Computed values

Calculations on gaseous Cu(NH2)2Cl with ωB97X-D3(BJ) (remark: spin-contaminated) yield a dipole moment μ of 3.11 D.

Calculations on gaseous GeH3Cl with PBE0-D3(BJ) yield an electric dipole moment of 2.06 D, an ε$_{HOMO}$ of -8.76 eV, a theoretical energy difference between the LUMO and the HOMO of 8.04 eV, a ZPE of 64.3 kJ/mol, a standard entropy S° at 298 K of 264 J/(mol K) and a harmonic ν̃ of the most intense IR band of 2184 cm-1.

Calculations on gaseous Mo(EtCp)(NO) (name: (ethylcyclopentadienyl)(nitrosyl)molybdenum) with ωB97M-V without VV10//ωB97X-D3(BJ) (remark: a ground state's spin is unsure) yield a μ of 4.16 D.

With scalar-relativistic r2SCAN, we obtain for the V + Xe system (two neutral atoms in free space) (for the lowest state found, signed by the polarity of the xenon end) a dipole moment at a separation of 0.3 Å of 2.02 D, a dipole moment at a separation of 0.35 Å of 1.43 D, a dipole moment at a separation of 0.4 Å of -1.63 D, a dipole moment at a separation of 0.45 Å of -2.13 D, a dipole moment at a separation of 0.5 Å of -1.60 D and a dipole moment at a separation of 0.6 Å of -1.41 D.

With PBE0-D3(BJ), we obtain for gaseous SiF3(OMe) an electric dipole moment of 2.44 D, an ε$_{HOMO}$ of -9.45 eV, a theoretical energy difference between the LUMO and the HOMO of 9.11 eV, a ZPE of 137.7 kJ/mol, a standard entropy S° at 298 K of 352 J/(mol K) and a harmonic ν̃ of the most intense IR band of 1232 cm-1.

Calculations on an isolated pair of neutral Si and Re atoms (lowest electronic state found, positive if the Re end is positive) with scalar-relativistic r2SCAN yield a dipole moment at a separation of 0.6 Å of 1.61 D, a dipole moment at a separation of 0.7 Å of 0.85 D, a dipole moment at a separation of 0.8 Å of 0.53 D, a dipole moment at a separation of 0.9 Å of 0.84 D, a dipole moment at a separation of 1 Å of 1.25 D and a dipole moment at a separation of 1.1 Å of 1.52 D.

Calculations on gaseous Ti(GeH3)(NMe2)3 with PBE0-D3(BJ) yield an electric dipole moment of 4.13 D, an ε$_{HOMO}$ of -6.28 eV, a theoretical energy difference between the LUMO and the HOMO of 5.44 eV, a ZPE of 703.5 kJ/mol, a standard entropy S° at 298 K of 578 J/(mol K) and a harmonic ν̃ of the most intense IR band of 2045 cm-1.

With rev-vdW-DF2, we obtain for gaseous Hf(C7H7)(C5H4Me) (C7H7 has SMILES C1=CC=C[CH-]C=C1) (from the crystal with space group P21/c, 4 formula units per primitive cell, hypothetical packing copied from the Zr analogue) a dipole moment μ of 2.34 D and a ⟨Hf–C⟩ of 2.373 angstrom.

Calculations on gaseous WOF4(NHMe2) with PBE0-D3(BJ) yield an electric dipole moment of 5.03 D, an ε$_{HOMO}$ of -8.85 eV, a theoretical energy difference between the LUMO and the HOMO of 5.80 eV, a ZPE of 286.7 kJ/mol, a standard entropy S° at 298 K of 445 J/(mol K) and a harmonic ν̃ of the most intense IR band of 664 cm-1.

Calculations on gaseous Fe(EtCp)2 with PBE0-D3(BJ) yield an electric dipole moment of 0.51 D, an ε$_{HOMO}$ of -5.70 eV, a theoretical energy difference between the LUMO and the HOMO of 5.52 eV, a ZPE of 744.6 kJ/mol, a standard entropy S° at 298 K of 488 J/(mol K) and a harmonic ν̃ of the most intense IR band of 3126 cm-1.

Calculations on gaseous PhCHO (name: benzaldehyde) with ωB97M-V without VV10//ωB97X-D3(BJ) yield a μ of 3.31 D and an isotropic static electronic polarizability of 12.8 Å^3.

With scalar-relativistic r2SCAN, we obtain for the Se + Rb system (two neutral atoms in free space) (for the lowest state found, signed by the polarity of the rubidium end) a dipole moment at a separation of 0.7 Å of 1.99 D, a dipole moment at a separation of 0.8 Å of 2.15 D, a dipole moment at a separation of 0.9 Å of 2.25 D, a dipole moment at a separation of 1 Å of 2.29 D, a dipole moment at a separation of 1.1 Å of 0.04 D and a dipole moment at a separation of 1.2 Å of 0.24 D.